rhombohedral TiCdN₂ [R-3m, #166], on the lattice of CdHfN2 | DFT-HSE06 | calculated band gap: 1.73 eV